Simulation summary

Crystal & Space group & Theory & Remark & Mixing enthalpy with respect to I4/mmm Ba2Sb and I4/mmm Ba2P [meV atom⁻¹] \\
\hline
ordered Ba2Sb0.25P0.75 & Amm2 & DFT-r2SCAN & doubtful: the cell and its end members may not have kept one structure & 17.12 \\